First-principles data

At the r2SCAN meta-GGA level, a (10-10)-oriented alpha-quartz BeF2 surface (No. 152) shows a surface energy σ of 0.92 J m⁻².
At the r2SCAN meta-GGA level, a (110)-oriented cubic La3Mg surface (No. 221) shows a surface energy σ of 0.91 J m⁻².
According to r2SCAN meta-GGA, a (0001)-oriented rhombohedral LiNdS2 surface (No. 166) has a surface energy σ of 0.31 J m⁻².
At the r2SCAN meta-GGA level, a (11-20)-oriented hexagonal LuMgTl surface (No. 189) shows a surface energy σ of 1.12 J m⁻².
According to r2SCAN meta-GGA, a (11-20)-oriented hexagonal ZrMoP surface (No. 189) has a surface energy σ of 2.51 J m⁻².
At the r2SCAN meta-GGA level, a (111)-oriented cubic WIr3 surface (No. 221) shows a surface energy σ of 2.47 J m⁻².
At the r2SCAN meta-GGA level, a (110)-oriented tetragonal Ti4ReAl3 surface (No. 139) shows a surface energy σ of 2.04 J m⁻².
According to r²SCAN+rVV10, the (001) surface of tetragonal BiOCl (P4/nmm) has a surface energy σ of 0.22 J m⁻².
According to r2SCAN meta-GGA, the (01-11) surface of Nd2O2S (P-3m1) has a surface energy σ of 0.75 J m⁻².
According to r2SCAN meta-GGA, a (010)-oriented orthorhombic NbReOs2 surface (No. 63) has a surface energy σ of 2.62 J m⁻².
According to r2SCAN meta-GGA, a (211)-oriented tetragonal Ta4CoAs surface (No. 97) (spin polarization neglected) has a surface energy σ of 2.61 J m⁻².
According to r2SCAN meta-GGA, a (100)-oriented orthorhombic Ta2NbAu surface (No. 40) has a surface energy σ of 2.50 J m⁻².
At the r2SCAN meta-GGA level, a (01-12)-oriented rhombohedral Th2Ru3Os3B2 surface (No. 166) shows a surface energy σ of 2.59 J m⁻².
According to r2SCAN meta-GGA, a (013)-oriented orthorhombic ordered W0.5Mo0.5B surface (No. 38) has a surface energy σ of 2.70 J m⁻².
According to r2SCAN meta-GGA, a (110)-oriented Heusler ScNi2In surface (spin polarization neglected) has a surface energy σ of 1.44 J m⁻².
According to r2SCAN meta-GGA, a (331)-oriented cubic VW3 surface (No. 225) has a surface energy σ of 3.69 J m⁻².